Calculated properties

r2SCAN+rVV10 run on orthorhombic Bi2SiO5 (110) with a cubic CeO2 (110) overlayer finished: ideal work of separation (W_sep) = 1.66 J/m^2, shortest interatomic distance across the interface = 2.16 angstrom, interfacial dipole shift = -0.496 eV
r2SCAN+rVV10 run on tetragonal CdZnTe2 (001) [zincblende (100)] with a hexagonal Ti (0001) overlayer, fit 4 (remark: this method failed a lab check: work of separation) finished: ideal work of separation (W_sep) = 2.16 J/m^2
r2SCAN+rVV10 run on Fm-3m Al(111) on P-3m1 MgI2(01-11), fit 4 (remark: this method failed a lab check: work of separation) finished: ideal work of separation (W_sep) = 0.277 J/m^2
r2SCAN+rVV10 run on C2221 Y3TaO7(100) on I-42d CuAlS2(110) finished: ideal work of separation (W_sep) = 1.02 J/m^2, shortest interatomic distance across the interface = 1.74 angstrom, interfacial dipole shift = -1.93 eV
r2SCAN+rVV10 run on cubic PtP2 (100) with a cubic NaCl (100) overlayer finished: ideal work of separation (W_sep) = 0.418 J/m^2, shortest interatomic distance across the interface = 2.86 angstrom, interfacial dipole shift = -0.867 eV
r2SCAN+rVV10 run on Fm-3m RbF(100) on P213 ZrOS(100) finished: ideal work of separation (W_sep) = 1.24 J/m^2, shortest interatomic distance across the interface = 2.08 angstrom, interfacial dipole shift = -1.99 eV
r2SCAN+rVV10 run on Fm-3m RbF(100) on I-4 ZnAl2Se4(100) finished: ideal work of separation (W_sep) = 0.138 J/m^2, shortest interatomic distance across the interface = 3.57 angstrom, interfacial dipole shift = -0.135 eV
r2SCAN+rVV10 run on orthorhombic BaZnOS (010) with a cubic Si (100) overlayer finished: ideal work of separation (W_sep) = 0.961 J/m^2, shortest interatomic distance across the interface = 2.20 angstrom, interfacial dipole shift = 1.18 eV
r2SCAN+rVV10 run on TiO2 (110) [P4_2/mnm] with a tetragonal CuAlS2 (101) overlayer finished: ideal work of separation (W_sep) = 0.455 J/m^2, shortest interatomic distance across the interface = 1.82 angstrom, interfacial dipole shift = 0.682 eV
r2SCAN+rVV10 run on tetragonal Cu2ZnSnSe4 (100) with a cubic ZnSe (100) overlayer finished: ideal work of separation (W_sep) = 1.71 J/m^2, shortest interatomic distance across the interface = 2.38 angstrom, interfacial dipole shift = 0.593 eV
r2SCAN+rVV10 run on P63/mmc V2AlC(0001) on Pnma NiGe(101) finished: ideal work of separation (W_sep) = 4.33 J/m^2, shortest interatomic distance across the interface = 2.43 angstrom, Φ(V2AlC) − Φ(NiGe) = 0.00694 eV
r2SCAN+rVV10 run on rhombohedral CdCN2 (01-12) with an orthorhombic Y3GaO6 (110) overlayer finished: ideal work of separation (W_sep) = 1.12 J/m^2, shortest interatomic distance across the interface = 2.31 angstrom, interfacial dipole shift = -0.710 eV